Computed values

ωB97X-D3(BJ) run on gaseous ZnEt2(NH3)⁻, doublet, in loosely held pieces, anion of: amminediethylzinc (remark: more diffuse functions might bind the anion more; the ion is at best metastable) finished: shortest Zn-C distance = 2.029 Å, Zn-N distance = 3.188 Å
ωB97X-D3(BJ) run on gaseous Zn(MeCp)2⁺, doublet, cation of: bis(methylcyclopentadienyl)zinc finished: shortest Zn-C distance (center to ligand) = 2.048 Å, longest Zn-C distance (center to ligand) = 3.361 Å, MeCp-Zn-MeCp angle = 144 degrees